Simulation summary

Mn2Ta2O7 (No. 12) by r²SCAN+U => modulus of elasticity in shear 31.4 GPa, Young's modulus of elasticity 85.6 GPa, negative ratio of transverse to axial strain 0.36, density 6.15 g cm⁻³, modulus of hydrostatic compression 90.4 GPa, elastic anisotropy index Aᵁ 1.2
Ni2Pd13 (No. 2) by DFT-r2SCAN => plasma frequency 4.67 eV, root mean square (RMS) electron velocity on the Fermi surface 3.37 ×10⁵ m/s, resistivity–mean free path product (ρλ) 10.7 ×10⁻¹⁶ Ω m², ωp,min 4.37 eV, maximum plasma frequency 4.93 eV, best-axis ρλ 9.83 ×10⁻¹⁶ Ω m²
MnPd5Ge (P4/mmm) by DFT-r2SCAN => Ge NQCC (absolute value) 2.19 MHz, Ge NQR frequency ν_NQR (highest line) 0.365 MHz
K2TlI3 (Immm) by r²SCAN+rVV10 => K 3p PDOS per atom integrated over occupied states 6.0, band center ε_3p − E_VBM of occupied K states -12.91 eV, Tl 6s PDOS per atom integrated over occupied states 2.0, band center ε_6s − E_VBM of occupied Tl states -3.81 eV, Tl 6p PDOS per atom integrated over occupied states 1.0, I 5p PDOS per atom integrated over occupied states 5.6
Zr2AuGa3 (No. 69) by DFT-r2SCAN => ε″ (interband, 0.5 eV) 42, ε″ (interband, 0.75 eV) 39, ε″ (interband, 1 eV) 34, ε″ (interband, 1.25 eV) 29, ε″ (interband, 1.5 eV) 25, ε″ (interband, 2 eV) 20
ScHfRh2 (No. 225) by DFT-r2SCAN => plasma frequency 5.86 eV, root mean square (RMS) electron velocity on the Fermi surface 5.40 ×10⁵ m/s, resistivity–mean free path product (ρλ) 8.28 ×10⁻¹⁶ Ω m²
TiAl28 (No. 217) by DFT-r2SCAN => ε″ (interband, 0.5 eV) 360, ε″ (interband, 0.75 eV) 213, ε″ (interband, 1 eV) 131, ε″ (interband, 1.25 eV) 88, ε″ (interband, 1.5 eV) 60, ε″ (interband, 2 eV) 30
Tb5Br8 (No. 12) by r²SCAN+rVV10 (remark: metallic, and in good metals electrons carry most of the heat) => K/G 1.75, longitudinal sound velocity 2.75 km/s, speed of sound (transverse waves) 1.57 km/s, mean sound speed 1.74 km/s, θ_Debye 166 K, minimum lattice thermal conductivity 0.34 W/(m·K)